Simulation summary

[r2SCAN+D3(BJ)] molybdenum(VI) fluoride (space group Pnma), uniaxial ε_[001] = +1.5%, ε⊥ = 0: average distance from each atom to its closest neighbor = 1.836 Å, smallest first-neighbour distance of molybdenum = 1.835 Å, largest Mo–ligand distance in the first coordination shell = 1.840 Å
[DFT (r2SCAN)] Ta3Ni4 (space group I4/mmm), ε_biax = +1.6% in the (110) plane, all other strains zero: average distance from each atom to its closest neighbor = 2.582 Å, smallest first-neighbour distance of tantalum = 2.581 Å, largest Ta–ligand distance in the first coordination shell = 3.192 Å
[r2SCAN+rVV10] Ga5N4Sb (space group R3m), ε_biax = +1% in the (0001) plane, all other strains zero: average distance from each atom to its closest neighbor = 2.030 Å, smallest first-neighbour distance of antimony = 2.701 Å, largest Sb–ligand distance in the first coordination shell = 2.701 Å
[DFT (r2SCAN)] SrCuO2 (space group Cmcm), +3.38% shear strain between [001] and [100]: average distance from each atom to its closest neighbor = 2.043 Å, smallest first-neighbour distance of strontium = 2.488 Å, largest Sr–ligand distance in the first coordination shell = 2.716 Å
[r2SCAN+D3(BJ)] TaSn2S6 (space group R-3), on the lattice of VSn2S6: average distance from each atom to its closest neighbor = 2.480 Å, mean Ta-site bond distance (CN = 6) = 2.454 Å
[DFT (r2SCAN)] MgTiCdGa (space group Pmmm), ε_biax = -1.5% in the (010) plane, all other strains zero: average distance from each atom to its closest neighbor = 2.833 Å, smallest first-neighbour distance of titanium = 2.833 Å, largest Ti–ligand distance in the first coordination shell = 2.963 Å
[DFT (r2SCAN)] CaIrO3-type magnesium metagermanate, ε_biax = +1% in the (001) plane, all other strains zero: average distance from each atom to its closest neighbor = 1.938 Å, smallest first-neighbour distance of germanium = 1.903 Å, largest Ge–ligand distance in the first coordination shell = 1.923 Å
[DFT (PBEsol)] Gd2SbO2 (space group I4/mmm), lattice parameters set to Sc2SbO2 values: average distance from each atom to its closest neighbor = 2.369 Å, mean Gd-site bond distance (CN = 4) = 2.163 Å
[DFT (PBEsol)] ScNi5 (space group P6/mmm), +4.5% shear strain between [1-100] and [11-20]: average distance from each atom to its closest neighbor = 2.381 Å, smallest first-neighbour distance of nickel = 2.293 Å, largest Ni–ligand distance in the first coordination shell = 2.387 Å
[DFT (PBEsol)] SrPdNiGa5 (space group Imm2), +2.25% shear strain between [100] and [001]: average distance from each atom to its closest neighbor = 2.497 Å, smallest first-neighbour distance of nickel = 2.272 Å, largest Ni–ligand distance in the first coordination shell = 2.547 Å
[rev-vdW-DF2] H2Mn2O3 (space group P-3m1), on the lattice of H2Zn2O3: average distance from each atom to its closest neighbor = 1.484 Å, mean Mn-site bond distance (CN = 6) = 2.169 Å
[DFT (r2SCAN)] CdGaSbS (space group R3m), ε_biax = +3% in the (11-20) plane, all other strains zero: average distance from each atom to its closest neighbor = 2.518 Å, smallest first-neighbour distance of antimony = 2.655 Å, largest Sb–ligand distance in the first coordination shell = 2.862 Å
[DFT (PBEsol)] boron nitride (space group F-43m), ε_biax = +2% in the (111) plane, all other strains zero: average distance from each atom to its closest neighbor = 1.564 Å, smallest first-neighbour distance of nitrogen = 1.564 Å, largest N–ligand distance in the first coordination shell = 1.590 Å
[hybrid DFT (HSE06)] ordered In0.625Ga0.375P0.5As0.5 (space group Cm), ε_biax = +1.5% in the (010) plane, all other strains zero: average distance from each atom to its closest neighbor = 2.498 Å, smallest first-neighbour distance of gallium = 2.414 Å, largest Ga–ligand distance in the first coordination shell = 2.534 Å
[DFT (PBEsol)] Fe3Pt12Al (space group P4/mmm), +2.25% biaxial strain in the (001) plane, other dimensions held: average distance from each atom to its closest neighbor = 2.750 Å, smallest first-neighbour distance of iron = 2.742 Å, largest Fe–ligand distance in the first coordination shell = 2.798 Å
[DFT (r2SCAN)] HT-TiPtGe, ε_biax = -2.25% in the (001) plane, all other strains zero: average distance from each atom to its closest neighbor = 2.485 Å, smallest first-neighbour distance of platinum = 2.422 Å, largest Pt–ligand distance in the first coordination shell = 3.056 Å
[DFT (r2SCAN)] In4NAs3 (space group P3m1), uniaxial ε_[0001] = +3%, ε⊥ = 0: average distance from each atom to its closest neighbor = 2.481 Å, smallest first-neighbour distance of nitrogen = 2.187 Å, largest N–ligand distance in the first coordination shell = 2.444 Å
[DFT (r2SCAN)] V2CO (space group P63/mmc), +3.6% [0001]/[1-100] shear strain: average distance from each atom to its closest neighbor = 2.025 Å, smallest first-neighbour distance of vanadium = 1.985 Å, largest V–ligand distance in the first coordination shell = 2.277 Å
[DFT (r2SCAN)] A15 Nb3Ge (space group Pm-3n), -1.5% biaxial strain in the (111) plane, other dimensions held: average distance from each atom to its closest neighbor = 2.621 Å
[hybrid DFT (HSE06)] Sr2Ca2Sb2S (space group I4/mmm), +2.25% shear strain between [001] and [110]: average distance from each atom to its closest neighbor = 2.922 Å, smallest first-neighbour distance of calcium = 2.595 Å, largest Ca–ligand distance in the first coordination shell = 2.595 Å
[hybrid DFT (HSE06)] Li2Ga2SiS6 (space group Cc), lattice parameters set to Li2In2SiS6 values: average distance from each atom to its closest neighbor = 2.266 Å, mean Ga-site bond distance (CN = 4) = 2.335 Å
[r2SCAN+rVV10] GaBNSb (space group P3m1), on the lattice of AlBNSb: average distance from each atom to its closest neighbor = 1.977 Å, mean first-shell distance at the Ga site = 2.737 Å
[DFT (r2SCAN)] CaMnTeSO8 (space group P3m1), lattice parameters set to CaMgTeSO8 values: average distance from each atom to its closest neighbor = 1.737 Å, mean Mn-site bond distance (CN = 6) = 2.114 Å
[DFT (r2SCAN)] Hf2TaV3C4 (space group P-3m1), lattice parameters set to Ti2TaV3C4 values: average distance from each atom to its closest neighbor = 2.076 Å, mean Hf-site bond distance (CN = 3) = 2.139 Å
[DFT (PBEsol)] HfSn3O8 (space group Cmmm), ε_biax = -2.25% in the (100) plane, all other strains zero: average distance from each atom to its closest neighbor = 2.032 Å, smallest first-neighbour distance of hafnium = 2.025 Å, largest Hf–ligand distance in the first coordination shell = 2.054 Å
[hybrid DFT (HSE06)] SrPbLa2CoTe2O12 (space group R3), lattice parameters set to BaSrLa2CoTe2O12 values: average distance from each atom to its closest neighbor = 2.057 Å, mean Pb-site bond distance (CN = 12) = 2.990 Å
[r2SCAN+D3(BJ)] AgInS (space group Ima2), lattice parameters set to AgAuS values: average distance from each atom to its closest neighbor = 2.588 Å, mean In-site bond distance (CN = 2) = 2.752 Å
[DFT (r2SCAN)] Nb2Pt2GeSi (space group Pmc21), on the lattice of Nb2Ni2GeSi: average distance from each atom to its closest neighbor = 2.391 Å, mean Pt-site bond distance (CN = 4) = 2.376 Å
[rev-vdW-DF2] SbSe (space group P-3m1), lattice parameters set to SbTe values: average distance from each atom to its closest neighbor = 2.928 Å, mean first-shell distance at the Se site = 2.980 Å
[DFT (r2SCAN)] WCr2PtC (space group P4/mmm), on the lattice of WCr2PtN: average distance from each atom to its closest neighbor = 2.146 Å, mean C-site bond distance (CN = 6) = 1.987 Å
[DFT (PBEsol)] Mg2GdLi (space group I4/mmm), lattice parameters set to Mg2GdAg values: average distance from each atom to its closest neighbor = 3.027 Å, mean Li-site bond distance (CN = 8) = 3.027 Å
[DFT (r2SCAN)] Mn2CoPb (space group F-43m), on the lattice of Mn2CoGe: average distance from each atom to its closest neighbor = 2.578 Å, mean Pb-site bond distance (CN = 8) = 2.578 Å